DFT results

Crystal; Symmetry; Method; Remark; Bulk modulus [GPa]
Ga3In2PAs4; R3m, no. 160; PET-MAD-S 1.6 (machine-learned potential); -; 61
InNaRbKF6; F-43m, no. 216; PBEsol+D3; -; 51
Si2SSe3; C2; DFT (PBEsol); -; 24
GaIn3P3Sb; Cm; PET-OMat-S (machine-learned potential); -; 51
CaPN; P2_1/m, no. 11; r2SCAN meta-GGA; -; 78
PbZnTi2; P4/mmm, no. 123; HSE06 hybrid DFT; -; 109
SrAg2GaIn; Imm2; DFT (PBEsol); -; 60
WInO4; C2/m; PET-OMat-S (machine-learned potential); doubtful: it relaxed to a cell whose proportions differ from the given one's by over 8%; 182
PtSnZrS6; P3m1, no. 156; HSE06+D3(BJ); -; 51
Pt2Mo2TiHf3; I4mm, no. 107; DFT (PBEsol); -; 190
IrKS2; R3m, no. 160; PBEsol+SOC; -; 76
ordered Cd0.8Zn0.2Te; I-4m2, no. 119; DFT (PBEsol); -; 43
Y2CuAl3; Cm; DFT (PBEsol); -; 83
Sn3Ge3S2Te4; Cm, no. 8; DFT (PBEsol); -; 39
ordered Cs0.5Rb1.5S; P-4m2, no. 115; PET-OMat-S (machine-learned potential); -; 15
Hg6MgTe7; R3m, no. 160; DFT (PBEsol); -; 41